{"formula": "L12 Pd₃Fe", "sg": "Pm-3m", "case": "(311) surface plane, 6.9 Å thin film", "xc": "DFT-r2SCAN", "total magnetic moment per atom [μ_B/atom]": 1.1}
{"formula": "InZnAsTe", "sg": "R3m", "case": "(11-20) surface plane, 8.6 Å thin film", "xc": "DFT-HSE06", "surface energy per unit area [J/m²]": 0.4}
{"formula": "Mo₅Ta₃", "sg": "I4/mmm", "xc": "DFT-PBEsol", "ΔHf [eV atom⁻¹]": -0.2}
{"formula": "BaSiF₆", "sg": "R-3m", "case": "(11-20) surface plane, 14.4 Å thin film", "xc": "DFT-PBEsol", "E_vac − E_CBM [eV]": 1.5}
{"formula": "TiIn", "case": "(001) film, about 10 Å thick ({10-10} on the underlying hexagonal axes), with Cd for the outermost In", "xc": "DFT-HSE06", "remark": "doubtful", "electron work function [eV]": 4.3}
{"formula": "Cu₂B₂SSe₃", "sg": "C2", "case": "Zn_Cu defect, substitution level 1/8", "xc": "DFT-HSE06", "ΔE_sub [eV]": 1.7}
{"formula": "Co10Ni5Pt", "sg": "Immm", "xc": "MACE-MPA-0 (machine-learned potential)", "speed of sound (shear waves, polycrystal) [km/s]": 3.377, "ΘD (elastic) [K]": 499.2}
{"formula": "KCsSiF₂Br₂Cl₂", "sg": "F222", "xc": "DFT-PBEsol", "ΔHf [eV atom⁻¹]": -2.0}
{"formula": "ZnCu₃Au₁₂", "sg": "P4/mmm", "case": "Cu_Au (q = 0) defect (site 5 of 5), relative to the pure elements, supercell of 32 atoms", "xc": "DFT-r2SCAN", "defect formation energy [eV]": 0.0}
{"formula": "Pd₄HfMg₃", "sg": "P4/mmm", "xc": "PET-OMat-S (machine-learned potential)", "remark": "without LO-TO splitting", "highest-frequency Γ mode without LO–TO splitting [cm⁻¹]": 282}
{"formula": "Ga2InP2As", "sg": "Pmm2", "xc": "DFT-PBEsol", "mh* (harmonic average over directions) [m₀]": 0.130}
{"formula": "AlMoWTi", "sg": "F-43m", "xc": "PET-OMAD-S (machine-learned potential)", "atomic volume [Å3/atom]": 15}
{"formula": "In2Ga3P2Sb3", "sg": "Cm", "case": "(010) surface, 8.5 Å film", "xc": "DFT-HSE06", "E_vac − E_CBM [eV]": 3.7}
{"formula": "YScAsSe", "sg": "R3m", "xc": "DFT-HSE06", "average DOS within approximately ±0.4 eV of the Fermi level [states/eV per atom]": 0.410}
{"formula": "Tl₅Br₄I", "sg": "C2/m", "xc": "DFT-PBEsol", "theoretical smallest direct gap [eV]": 1.822}
{"formula": "Fr4Mg2SeS3", "sg": "Cm", "xc": "DFT-HSE06", "density [g/cc]": 5.103, "mean nearest-neighbour (NN) spacing [angstrom]": 2.948, "a [angstrom]": 15.98, "cell parameter along the b axis [angstrom]": 6.641, "cell length c [angstrom]": 7.655, "β angle of the conventional unit cell [deg]": 116.6}